First-principles data

r2SCAN meta-GGA run on Hf₃Si₄C₇ (space group R3m, rhombohedral) finished: calculated bandgap = 1.21 eV
DFT (PBEsol) run on B33 NiTi, -1.5% biaxial strain parallel to (001), zero out-of-plane strain (remark: without LO-TO splitting) finished: highest optical phonon frequency at Γ = 271 cm-1
r2SCAN+rVV10 run on RuPt (space group Pmma) finished: formation energy per atom = 0.10 eV/atom
SevenNet-0 (machine-learned potential) run on ordered RbTa₀.₇₅Nb₀.₂₅O₃ (space group Im3̄m, cubic) finished: K0 = 182 GPa
MACE-MPA-0 (machine-learned potential) run on Ag₂SbGaO₄ (space group P3̄m1, trigonal) finished: VRH shear modulus G = 25.15 GPa, Hill Young's modulus EH = 69.64 GPa, elastic modulus C11 = 115.6 GPa, elastic modulus C12 = 72.00 GPa, elastic modulus C13 = 78.16 GPa, elastic modulus C33 = 290.7 GPa
r2SCAN meta-GGA run on TiAu4 (space group I4/m), -0.75% uniaxial strain along [100] finished: calculated bandgap = 0.00 eV
DFT-LDA run on Zr₅Sn₃O₁₆ (space group P1, triclinic) finished: hole conductivity effective mass (directional harmonic mean) = 2.712 m₀
PET-MAD-S 1.6 (machine-learned potential) run on ZnTaN₂ (space group I4₁/amd, tetragonal) (remark: without LO-TO splitting) finished: highest optical phonon frequency at Γ = 585 cm-1
TM run on CaInSeS (space group R3m, rhombohedral), in the unit cell of CaYSeS finished: DOS within ~0.2 eV of EF = 0.714 states/eV per atom, avg. Fermi velocity vF = 2.281 10⁵ m/s
HSE06 hybrid DFT run on Pt₅SnP (space group P4/mmm, tetragonal) finished: formation energy per atom = -0.56 eV/atom
HSE06 hybrid DFT run on La₄BiAsSb₂ (space group P2/m, monoclinic) finished: DOS within ~0.2 eV of EF = 0.065 states/eV per atom
PET-MAD-S 1.6 (machine-learned potential) run on MgNiTh₂N₄ (space group Pmm2, orthorhombic), strained +4.5% in shear between [001] and [100] finished: lowest zone-center optical phonon frequency (negative if imaginary) = 72.76 cm-1